Computed values

At the r²SCAN+U level, monoclinic NaTl₂CeBr₆ [P2₁/c] shows a Tl 6s orbital occupancy per atom of 2.0, an occupied Tl 6s band centre relative to the VBM of -4.12 eV, a Tl 6p orbital occupancy per atom of 0.7, a Ce 5d orbital occupancy per atom of 1.6, a Ce 4f orbital occupancy per atom of 1.2 and an occupied Ce 4f band centre relative to the VBM of -0.13 eV.

At the GW (G0W0 from r²SCAN) level, orthorhombic Ba₂CuO₃ [Immm] shows a calculated smallest direct band-gap energy E_g,dir of 1.72 eV, a quasi-particle pole strength at the valence band top of 0.67 and a quasiparticle weight at the conduction band minimum of 0.65.